Calculated properties

| crystal | symmetry | system | theory | remark | formation energy [eV per atom] | measured |
|---|---|---|---|---|---|---|
| monoclinic Zn6SeSTe4 | No. 5 | - | revPBE | doubtful: it includes the strain energy of another functional's geometry | -0.5 | - |
| rhombohedral CaCdF4 | No. 166 | - | PBEsol | - | -3.0 | - |
| hexagonal InGaSe2 | No. 186 | - | PET-OMAD-S (machine-learned potential) | doubtful: it includes the strain energy of another functional's geometry | -0.5 | - |
| monoclinic Nb2Mo2Se5S | No. 6 | - | PET-OMat-S (machine-learned potential) | - | -0.7 | - |
| WVS4 | C2/m | - | optB88-vdW | doubtful: it includes the strain energy of another functional's geometry | -1.1 | - |
| Mg2SnSiO6 | Cc | - | LDA | doubtful: it includes the strain energy of another functional's geometry | -2.7 | - |
| tetragonal NaMnP | No. 129 | - | LDA | doubtful: it includes the strain energy of another functional's geometry | -0.4 | - |
| orthorhombic RhIrO4 | No. 65 | - | PBE | - | -0.8 | - |
| hexagonal Ti3Co3GeSi2 | No. 189 | - | PET-OMat-S (machine-learned potential) | - | -0.7 | - |
| Th2S3-type titanium sesquioxide | - | - | LDA | doubtful: it includes the strain energy of another functional's geometry | -3.3 | Ti2O3 (R-3c): formation enthalpy = -1537 kJ/mol (298 K) |
| MoAl5 | P6322 | - | PBE | doubtful: it includes the strain energy of another functional's geometry | -0.2 | - |
| tetragonal TaNiAl2 | No. 119 | - | PBE | doubtful: it includes the strain energy of another functional's geometry | -0.2 | - |
| orthorhombic ZrSi2O6 | No. 21 | - | PBE | - | -2.9 | - |
| monoclinic Mo4S4Se3Te | No. 6 | - | rev-vdW-DF2 | - | -0.8 | - |
| orthorhombic NaSn2 | No. 69 | - | PBE | doubtful: it includes the strain energy of another functional's geometry | -0.1 | NaSn2 (phase not stated): formation enthalpy = -20 kcal/mol, or -0.289 eV/atom (298 K) |
| PtPdSe2S2 | P21/c | - | r2SCAN | doubtful: it includes the strain energy of another functional's geometry | -0.3 | - |
| tetragonal Ga2AlP3 | No. 119 | - | r2SCAN | doubtful: it includes the strain energy of another functional's geometry | -0.6 | - |
| rhombohedral BiSbSe3 | No. 160 | 2D form, 1-layer slab | LDA | doubtful: it includes the strain energy of another functional's geometry | -0.3 | - |
| Sn3S2Se4 | C2/m | sheet, 1 layer | r2SCAN+D3(BJ) | - | -0.4 | - |
| Co3Ag3Cu3In2Pd | P3m1 | - | PBE | doubtful: it includes the strain energy of another functional's geometry | 0.2 | - |
| L12 PtNi3 | - | - | MACE-MPA-0 (machine-learned potential) | - | -0.1 | - |
| monoclinic Ag2CuSn | No. 11 | - | PBEsol | - | 0.0 | - |
| trigonal MgHgZnTe3 | No. 156 | - | PBEsol | - | -0.4 | - |
| monoclinic Hf3SnGe2Si2O16 | No. 5 | - | SevenNet-l3i5 (machine-learned potential) | - | -2.6 | - |
| rhombohedral ZnCd3Te3Se | No. 160 | - | LDA | - | -0.4 | - |
| monoclinic MgZn2Si2GeP6 | No. 8 | - | r2SCAN | - | -0.2 | - |
| Cs3Rb3Cl3IBr2 | Cmm2 | - | PBE | doubtful: it includes the strain energy of another functional's geometry | -1.8 | - |
| orthorhombic Ba2CaHfZr2O9 | No. 38 | - | r2SCAN | doubtful: it includes the strain energy of another functional's geometry | -3.6 | - |
| rhombohedral CdSnPAs | No. 160 | - | PBEsol | - | 0.0 | - |
| rhombohedral Na3AgO2 | No. 167 | - | PBE | - | -0.9 | - |
| monoclinic Hf4Zr4SiCN6 | No. 10 | - | PBE | - | -1.4 | - |
| tetragonal NbWO4 | No. 113 | - | WC | doubtful: it includes the strain energy of another functional's geometry | -2.3 | - |